DFT results

According to DFT-PBE, tetragonal SnAg2Cs2Te4 (space group P42/mcm) has a net magnetization of 0.00 μB/atom. According to r2SCAN+rVV10, perovskite KCuF3 (space group I4/mcm) has a net magnetization of 0.00 μB/atom. At the DFT-r2SCAN level, epsilon-dititanium nitride (space group P42/mnm) shows a net magnetization of 0.00 μB/atom. At the DFT-PBE level, Ta13Sn3 (space group Fm-3) shows a net magnetization of 0.00 μB/atom. At the r2SCAN+U level, triclinic Fe3Na4F12 (space group P1) shows a net magnetization of 0.32 μB/atom. At the DFT-r2SCAN level, rhombohedral Sm4Ra3O9 (space group R32) (remark: 4f moments left out) shows a net magnetization of 0.00 μB/atom. According to DFT-r2SCAN, orthorhombic Ag2Cu3Ru2Gd12 (space group Imm2) (remark: the magnetic order is undecided) has a net magnetization of 4.82 μB/atom. According to DFT-PBE, hexagonal Gd2CS (space group P63/mmc) has a net magnetization of 3.50 μB/atom. At the DFT-r2SCAN level, orthorhombic AlMnTi (space group Imma) shows a net magnetization of 0.56 μB/atom. At the DFT-PBEsol level, Cs3As7 (space group P21/m) shows a net magnetization of 0.00 μB/atom. According to DFT-PBE, hexagonal BaPO3 (space group P63mc) has a net magnetization of 0.00 μB/atom. At the r2SCAN+rVV10 level, tetragonal AlZn2LiTe4 (space group I-42m) shows a net magnetization of 0.00 μB/atom. According to DFT-r2SCAN, trigonal Cu3ScP2 (space group P-3m1) has a net magnetization of 0.00 μB/atom. At the r2SCANh level, tetragonal CuLi3O2 (space group P42/mcm) shows a net magnetization of 0.00 μB/atom. At the DFT-r2SCAN level, monoclinic Ru6B8P (space group Cm) shows a net magnetization of 0.00 μB/atom. According to r2SCAN+rVV10, Gd2FeC2Br (space group Amm2) has a net magnetization of 0.00 μB/atom. At the DFT-r2SCAN level, MnAs8Te (space group Cmc21) shows a net magnetization of 0.00 μB/atom. At the DFT-HSE06 level, Mg2NbN3 (space group Cmc21) shows a net magnetization of 0.00 μB/atom. At the r2SCAN+rVV10 level, Rb6SnI10 (space group P-31c) shows a net magnetization of 0.00 μB/atom. According to DFT-r2SCAN, orthorhombic AlCuPt (space group Pnma) has a net magnetization of 0.00 μB/atom. At the DFT-r2SCAN level, orthorhombic CoKCsO3 (space group Ama2) shows a net magnetization of 0.00 μB/atom. According to DFT-PBE, orthorhombic Ru2Lu7Te2 (space group Imm2) has a net magnetization of 0.00 μB/atom. At the DFT-r2SCAN level, triclinic BeNaBO3 (space group P-1) shows a net magnetization of 0.00 μB/atom. According to DFT-r2SCAN, hexagonal Zr2CP (space group P63/mmc) has a net magnetization of 0.00 μB/atom. At the DFT-r2SCAN level, monoclinic Al3PSe3 (space group Pm) shows a net magnetization of 0.00 μB/atom. According to DFT-PBE, tetragonal Ag2UGe2 (space group I4/mmm) has a net magnetization of 0.00 μB/atom. According to r2SCAN+D4, 2H-molybdenum diselenide has a net magnetization of 0.00 μB/atom. At the DFT-r2SCAN level, tetragonal CdNiC4N4 (space group I4/mmm) shows a net magnetization of 0.00 μB/atom. According to DFT-r2SCAN, orthorhombic CoLi2OS (space group Pmc21) has a net magnetization of 0.00 μB/atom. At the DFT-PBE level, Ti3O3(BO3) (space group P63/m) shows a net magnetization of 0.00 μB/atom. At the DFT-r2SCAN level, tetragonal CoCu2Ba2O2S2 (space group I4/mmm) shows a net magnetization of 0.00 μB/atom. At the r2SCAN+U+rVV10 level, NiMn2Cl6 (space group P-1) shows a net magnetization of 1.11 μB/atom.